Simulation summary

We ran r²SCAN on an O atom (bonded to 3 In; 3.42 Å from the defect) at an O vacancy (charge +2; the missing O was bonded to 2 In and 1 Ga; nearest metals Ga at 2.1 Å, In at 2.5 Å, In at 2.5 Å, Ga at 2.6 Å and Ga at 3.3 Å) in amorphous-phase InGaZnO4 (remark: not checked against measurements; a learned potential made the glass; without the cell's charged background, about 0.2 eV higher per unit of positive charge; with the core hole its sign may differ) and found that its O 1s binding energy shift without final-state effects, relative to the O average in the defect-free film is -0.23 eV and its O 1s binding energy shift in the initial-state approximation, relative to the same atom without the defect is 0.19 eV.